- Mn3AlTe6 (space group Pm): DFT-PBEsol magnetic moment 1.0 μB per atom
- BaCrS2 (space group P4/nmm), ++−− spin pattern: DFT (r2SCAN) magnetic moment 0.0 μB per atom
- Fe5CoPd2Ni2 (space group P4/mmm), biaxial ε_∥ = -1%, (001) plane: DFT-PBEsol magnetic moment 1.7 μB per atom
- Ca2VO4 (space group Pbam), AFM, alternating (010) planes: r2SCAN+SOC magnetic moment 0.0 μB per atom
- RuCo2GeSi2 (space group Amm2): hybrid DFT (HSE06) magnetic moment 0.3 μB per atom
- Ta2MoO6 (space group P-31m): vdW-DF2 magnetic moment 0.3 μB per atom
- MnOs6Al5 (space group Cmmm): DFT-PBEsol (remark: doubtful) magnetic moment 0.2 μB per atom
- MnIr2Ga4 (space group R-3m): BEEF-vdW magnetic moment 0.5 μB per atom
- MnCoSi (space group Cm): DFT (r2SCAN) (remark: not the ground state; doubtful) magnetic moment 0.3 μB per atom
- FeCo2Ga3 (space group P4/mmm), +3% equibiaxial strain in (001), other strain components zero: MVS (remark: doubtful: the cells may be in different spin or electronic states, so their differences needn't come from the stated change) magnetic moment 0.5 μB per atom
- VMn3Te8 (space group R-3m): r2SCAN+rVV10 magnetic moment 0.9 μB per atom
- C6H15Cl3CuN2O (space group Pna2_1), at 1 gigapascals: DFT (LDA) (remark: doubtful: the run may have ended in a false, metastable or unconverged electronic or spin state) magnetic moment 0.0 μB per atom
- KGdTe2 (space group R-3m), +1.5% axial strain in the [1-100] direction: PBEsol+U+SOC magnetic moment 1.7 μB per atom
- WCo6 (space group I4/mmm): PBEsol+SOC magnetic moment 1.3 μB per atom
- Mn2CoPt2Pd3 (space group Amm2), at the lattice parameters of Mn2CoPt2Ni3: DFT-PBEsol magnetic moment 1.1 μB per atom
- Co5Pt4Ni (space group Pmmm): HSEsol magnetic moment 1.3 μB per atom
- V3Te4 (space group C2/m), [100], [010] shear strain component = +4.5%: vdW-DF2 magnetic moment 0.3 μB per atom
- Y2Co5P2 (space group P4/mmm), biaxial ε_∥ = -1.5%, (001) plane: optB86b-vdW magnetic moment 0.0 μB per atom
- Fe2Pd2Ni3 (space group C2/m), biaxial ε_∥ = -0.8%, (001) plane: DFT (r2SCAN) magnetic moment 1.3 μB per atom
- SrMnSb2 (space group P4/nmm), biaxial ε_∥ = -0.75%, (001) plane: HISS magnetic moment 0.0 μB per atom
- Co3AgAl4 (space group P3m1): hybrid DFT (HSE06) magnetic moment 0.7 μB per atom
- Ni5Cu (space group P-6m2): DFT (LDA) magnetic moment 0.4 μB per atom
- Co3Ga (space group Pm-3m), biaxial ε_∥ = +2%, (001) plane: PBEsol+SOC magnetic moment 1.0 μB per atom
- Fe4CoIn2 (space group R-3m): DFT (LDA) magnetic moment 1.4 μB per atom